Cleavage through a sheet of interstitial H in the (110) plane of Mo (Im-3m) (3.56 H per nm² or 1 per 4 primitive cells of the plane, neutral cell, cut between atomic planes 2.23 Å apart) was studied in r2SCAN+rVV10 on r2SCAN geometries (remark: not checked against measurements), where its change in work of separation per H solute atom vs. the undoped crystal, without surface relaxation equals -1.11 eV, its rigid-block cohesive strength estimated at the separation of maximum traction in r2SCAN equals 38.1 GPa and its relative change in peak traction compared with the pure crystal, estimated at the r2SCAN peak opening equals -8.1 %.

(110) cleavage through a layer of interstitial H in cubic InP (indium phosphide) (F-43m) (cleavage between two atomic planes spaced 2.09 Å, exposing In and P on each face, electrically neutral cell, H areal density in the plane 4.05 atoms/nm² or 1 per primitive mesh) was studied in DFT-r2SCAN (remark: not checked against measurements), where its change in work of separation per H solute atom vs. the undoped crystal, without surface relaxation equals -1.01 eV, its critical cleavage stress σ_c for rigid separation equals 11.5 GPa and its peak traction change Δσ_max/σ_max,0 relative to the pure crystal equals -20.5 %.

Within r2SCAN+rVV10 on r2SCAN geometries, cleavage through a sheet of interstitial H in the (111) plane of Al (Fm-3m) (7.26 H per nm² or 1 per 2 primitive cells of the plane, neutral cell, cut between atomic planes 2.30 Å apart) (remark: not checked against measurements) is found to have a change in work of separation per H solute atom vs. the undoped crystal, without surface relaxation of -0.54 eV, a rigid-block cohesive strength estimated at the separation of maximum traction in r2SCAN of 9.16 GPa and a relative change in peak traction compared with the pure crystal, estimated at the r2SCAN peak opening of -34.5 %.

Within PBEsol on rescaled r2SCAN geometries, (0001) cleavage through a layer of interstitial H in hexagonal Ru (P63/mmc) (3.95 H atoms/nm² (1 per 4 primitive surface cells), charge-neutral supercell, cleaved between atomic layers 2.13 Å apart) (remark: not checked against measurements) is found to have a change in work of separation per H solute atom vs. the undoped crystal, without surface relaxation of -1.01 eV, a rigid-block cohesive strength estimated at the separation of maximum traction in r2SCAN of 39.1 GPa and a relative change in peak traction compared with the pure crystal, estimated at the r2SCAN peak opening of -7.2 %.

(111) cleavage through a layer of interstitial H in cubic Cu (Fm-3m) (4.52 H atoms/nm² (1 per 4 primitive surface cells), charge-neutral supercell, cleaved between atomic layers 2.06 Å apart) was studied in DFT-r2SCAN (remark: not checked against measurements), where its change in work of separation per H solute atom vs. the undoped crystal, without surface relaxation equals -0.68 eV, its critical cleavage stress σ_c for rigid separation equals 19.7 GPa and its peak traction change Δσ_max/σ_max,0 relative to the pure crystal equals -11.6 %.

Within r2SCAN on rescaled PBEsol geometries, (0001) cleavage through a layer of interstitial H in hexagonal Co (P63/mmc) (9.56 H atoms/nm² (1 per 2 primitive surface cells), charge-neutral supercell, cleaved between atomic layers 1.98 Å apart) (remark: not checked against measurements) is found to have a change in work of separation per H solute atom vs. the undoped crystal, without surface relaxation of -0.63 eV, a peak tensile stress in unrelaxed cleavage, approximated by the stress at PBEsol's peak-stress opening of 29.7 GPa and a peak traction change Δσ_max/σ_max,0 relative to the pure crystal (estimated at the PBEsol peak opening) of -14.5 %.

Within r2SCAN+rVV10 on r2SCAN geometries, (0001) cleavage through a layer of interstitial H in hexagonal SiC (P63mc) (4H stacking, 1 H per primitive (1×1) surface cell (12.2 per nm²), neutral supercell, separated between atomic planes initially 1.89 Å apart, one half ending in Si and the other in C) (remark: not checked against measurements; may depend on the slab's thickness; the guests by themselves already part the crystal) is found to have a change in work of separation per H solute atom vs. the undoped crystal, without surface relaxation of -3.87 eV.

Within r2SCAN+rVV10 on r2SCAN geometries, (111) cleavage through a layer of interstitial H in cubic Si (Fd-3m) (1.95 H atoms/nm² (1 per 4 primitive surface cells), charge-neutral supercell, cleaved between atomic layers 2.36 Å apart) (remark: not checked against measurements; may be of another magnetic state) is found to have a change in work of separation per H solute atom vs. the undoped crystal, without surface relaxation of -2.24 eV, a rigid-block cohesive strength estimated at the separation of maximum traction in r2SCAN of 18.0 GPa and a relative change in peak traction compared with the pure crystal, estimated at the r2SCAN peak opening of -20.7 %.

Within PBEsol on rescaled r2SCAN geometries, (10-10) cleavage through a layer of interstitial H in hexagonal AlN (aluminum nitride) (P63mc) (wurtzite, 1.62 H atoms/nm² (1 per 4 primitive surface cells), charge-neutral supercell, cleaved across an interlayer spacing of 1.79 Å, both faces terminated by Al and N) (remark: not checked against measurements) is found to have a change in work of separation per H solute atom vs. the undoped crystal, without surface relaxation of -0.98 eV, a rigid-block cohesive strength estimated at the separation of maximum traction in r2SCAN of 40.8 GPa and a relative change in peak traction compared with the pure crystal, estimated at the r2SCAN peak opening of -3.1 %.

Within DFT-r2SCAN, (10-10) cleavage through a layer of interstitial H in hexagonal Si3N4 (P63/m) (isostructural with β-Si3N4, 1 hydrogen per primitive planar cell (4.53 per nm²), uncharged cell, split between atomic planes separated by 1.24 Å to expose silicon on each side) (remark: not checked against measurements) is found to have a change in work of separation per H solute atom vs. the undoped crystal, without surface relaxation of -2.04 eV, a critical cleavage stress σ_c for rigid separation of 50.9 GPa and a peak traction change Δσ_max/σ_max,0 relative to the pure crystal of -9.9 %.